## hydroxylated (0001) surface of α-Al2O3 with a bridging OH density of 15.3 nm⁻², surface O atom (bonded to H and Al, and to Al of the adsorbate; donating 2 H bonds to O; 0.2 Å above the adsorbate-free surface's top heavy atom) beside the adsorbed product of the step O-H* + AlEt3 → O-AlEt2* + C2H6, coverage 0.73 per nm²
r2SCAN on r2SCAN+rVV10 geometries results
remark: the product may have lower forms
ground-state Bader charge of O: -1.56 e
q_Bader(O) with the core hole (hole charge included): -0.95 e

## amorphous SiO2 surface with OH at an areal density of 4.1 nm⁻², O atom (in a molecule with no bond to the surface; bonded to C and Hf; accepting an H bond from O) of intact adsorbed Hf(MeCp)2Me(OMe), coverage 0.69 per nm²
r2SCAN on r2SCAN+rVV10 geometries results
remark: one small patch, and a learned potential made the glass; the surface is metastable, as it has a lower form
ground-state Bader charge of O: -1.21 e
q_Bader(O) with the core hole (hole charge included): -0.72 e
Bader electrons gained by the adsorbate upon core-hole creation (overestimates the charge transfer): 0.09

## indium gallium zinc oxide InGaZnO4 in P2/m, interstitial N, Ga and Zn ordered in rows, charge +3, atom: O with 1 N at 1.26 Å and 1 Ga at 2.19 Å, 1.3 Å from the defect
DFT (r2SCAN) results
ground-state Bader charge of O: -0.68 e

## pristine monoclinic HfO2(-111), surface O atom (bonded to H and 2 Hf; donating an H bond to S; 0.1 Å above the adsorbate-free surface's top heavy atom) beside reacted EtSH (split into C2H5S (on Hf) and H (on O)), coverage 0.76 per nm²
r2SCAN on r2SCAN+rVV10 geometries results
remark: other products may be lower
ground-state Bader charge of O: -1.33 e
q_Bader(O) with the core hole (hole charge included): -0.83 e

## clean GaN(10-10), O atom (in Cl2MoO2; bonded to Mo) of reacted MoO2Cl2 (split into ClMoO2 (on Ga and N) and Cl (on Ga)), coverage 1.01 per nm²
r2SCAN on r2SCAN+rVV10 geometries results
remark: other products may be lower; less sure, as electrons probably drifted into a level that the hole pulls down
q_Bader(O) with the core hole (hole charge included): -0.50 e
Bader electrons gained by the adsorbate upon core-hole creation (overestimates the charge transfer): 0.45

## beta-Ga2O3 in C2/m, S replacing O, charge 0, on the O site with 3 Ga at 1.84 to 1.94 Å, atom: O with 3 Ga at 1.85 to 1.95 Å, 2.8 Å from the defect
DFT (r2SCAN) results
ground-state Bader charge of O: -1.29 e
defect-induced change in the Bader charge on oxygen: 0.01 e

## Ir(111), with a quarter layer of O in fcc hollows (2×2), surface O atom (bonded to Ir, and to C of the adsorbate; 0.8 Å above the adsorbate-free surface's top heavy atom) beside reacted CF2 (split into CF (on Ir and O) and F (on Ir)), coverage 0.98 per nm²
r2SCAN on r2SCAN+rVV10 geometries results
remark: other products may be lower
ground-state Bader charge of O: -1.09 e
q_Bader(O) with the core hole (hole charge included): -0.72 e

## TiN in Fm-3m, O migration by the interstitial mechanism, at the highest saddle for diffusion in three dimensions, O next to 1 N and 3 Ti
DFT (r2SCAN) results
QTAIM atomic charge q(O): -0.99 e
O Bader volume: 7.7 Å^3